First-principles data

At the r²SCAN+D3(BJ)-ATM level, FrRb$_2$TaO$_4$ (I$\bar{4}$2m) (under biaxial strain of -1% in the (001) plane) shows a strain energy of 0.699 meV atom⁻¹ and an average in-plane normal stress (+ tensile, − compressive) of -0.459 GPa. According to HSE06+D3(BJ), ZrSn$_2$Se$_4$Te$_2$ (P3m1) (+1.5% (0001) biaxial strain, out-of-plane dimension fixed) has a strain energy of 4.210 meV atom⁻¹ and an average in-plane normal stress (+ tensile, − compressive) of 1.784 GPa. At the PET-OMat-S+D3(BJ) (machine-learned potential) level, ordered Hg$_{0.8}$Zn$_{0.2}$Se$_{0.4}$Te$_{0.6}$ (R3m) (under biaxial strain of -2% in the (11$\bar{2}$0) plane) shows a strain energy of 5.323 meV atom⁻¹ and an average in-plane normal stress (+ tensile, − compressive) of -1.341 GPa. At the r2SCAN level, stannite CZTS (+1.5% [100] uniaxial strain) shows a strain energy of 0.740 meV atom⁻¹ and a σ$_{uniaxial}$ (tensile > 0) of 0.807 GPa. At the r2SCAN level, zinc-blende Si$_{0.5}$Ge$_{0.5}$ (+2.4% (110) biaxial strain, out-of-plane dimension fixed) shows a strain energy of 15.22 meV atom⁻¹ and an average in-plane normal stress (+ tensile, − compressive) of 4.647 GPa. According to r2SCAN, ordered Mg$_{1.5}$Zn$_{0.5}$SiO$_4$ (Cm) (+2% [001] uniaxial strain) has a strain energy of 3.281 meV atom⁻¹ and a σ$_{uniaxial}$ (tensile > 0) of 5.936 GPa. According to AM05, atokite (Pd$_3$Sn) (under biaxial strain of +1.2% in the (001) plane) has a strain energy of 2.377 meV atom⁻¹ and an average in-plane normal stress (+ tensile, − compressive) of 2.225 GPa. According to LDA, Na$_2$PdC$_2$ (P$\bar{3}$m1) (-3.6% [0001] uniaxial strain) has a strain energy of 31.33 meV atom⁻¹ and a σ$_{uniaxial}$ (tensile > 0) of -17.23 GPa. At the PBEsol level, alumina (Cmc2$_1$) (under biaxial strain of +3% in the (001) plane) shows a strain energy of 16.96 meV atom⁻¹ and an average in-plane normal stress (+ tensile, − compressive) of 6.968 GPa. At the PBEsol level, CdSiN$_2$ (I$\bar{4}$2d) (under biaxial strain of -2.4% in the (001) plane) shows a strain energy of 9.685 meV atom⁻¹ and an average in-plane normal stress (+ tensile, − compressive) of -5.582 GPa. At the r²SCAN+D3(BJ) level, zirconium disulfide (R$\bar{3}$m) (under biaxial strain of -2% in the (0001) plane) shows a strain energy of 10.17 meV atom⁻¹ and an average in-plane normal stress (+ tensile, − compressive) of -3.581 GPa. At the HISS level, cadmium oxide (Fm$\bar{3}$m) (under biaxial strain of +1.6% in the (001) plane) shows a strain energy of 4.057 meV atom⁻¹ and an average in-plane normal stress (+ tensile, − compressive) of 3.035 GPa. At the r2SCAN level, BaSr2CaSe4 (Cmmm) (-0.75% biaxial strain in the (010) plane) shows a strain energy of 1.249 meV atom⁻¹ and an average in-plane normal stress (+ tensile, − compressive) of -0.878 GPa. According to PET-OMat-S+D3(BJ) (machine-learned potential), InGaS3 (Cmc21) (-1.5% biaxial strain in the (010) plane) has a strain energy of 3.989 meV atom⁻¹ and an average in-plane normal stress (+ tensile, − compressive) of -1.947 GPa. At the r²SCAN+SOC level, LaCuS$_2$ (P3m1) (applied [0001]–[1$\bar{1}$00] shear of +1.5%) shows a strain energy of 0.346 meV atom⁻¹ and a shear stress component of 0.330 GPa. At the PET-OMat-S+D3(BJ) (machine-learned potential) level, InAl4N5 (R-3m) (+1.6% biaxial strain in the (0001) plane) shows a strain energy of 9.146 meV atom⁻¹ and an average in-plane normal stress (+ tensile, − compressive) of 9.590 GPa. At the PBEsol level, ZnTlAlSe$_3$Te (P1) (under biaxial strain of -0.5% in the (001) plane) shows a strain energy of 0.257 meV atom⁻¹ and an average in-plane normal stress (+ tensile, − compressive) of -0.308 GPa. At the PBEsol level, Rb$_2$BiSbO$_4$ (C2) (+1.5% [100] uniaxial strain) shows a strain energy of 0.485 meV atom⁻¹ and a σ$_{uniaxial}$ (tensile > 0) of 0.500 GPa. According to MACE-MPA-0 (machine-learned potential), MgCd$_2$S$_3$ (P3m1) (under biaxial strain of -1% in the (0001) plane) has a strain energy of 1.413 meV atom⁻¹ and an average in-plane normal stress (+ tensile, − compressive) of -0.904 GPa. According to r2SCAN, In2SnS (I-42d) (+2.25% uniaxial strain along [110]) has a strain energy of 2.525 meV atom⁻¹ and a σ$_{uniaxial}$ (tensile > 0) of 1.149 GPa. At the TM level, Li$_4$HF$_3$ (Pm$\bar{3}$m) (applied [110]–[001] shear of +0.75%) shows a strain energy of 0.064 meV atom⁻¹ and a shear stress component of 0.459 GPa. According to PBEsol, ordered In$_{0.2}$Ga$_{0.8}$P$_{0.8}$Sb$_{0.2}$ (R3m) (applied [11$\bar{2}$0]–[1$\bar{1}$00] shear of +4.5%) has a strain energy of 5.751 meV atom⁻¹ and a shear stress component of 1.905 GPa. According to r²SCAN+D4, ordered Cd$_{0.2}$Zn$_{0.8}$Se$_{0.4}$Te$_{0.6}$ (R3m) (-2% [1$\bar{1}$00] uniaxial strain) has a strain energy of 2.128 meV atom⁻¹ and a σ$_{uniaxial}$ (tensile > 0) of -1.253 GPa. At the PBEsol level, BaSbO3 (R-3) (-1.5% biaxial strain in the (11-20) plane) shows a strain energy of 4.008 meV atom⁻¹ and an average in-plane normal stress (+ tensile, − compressive) of -3.122 GPa.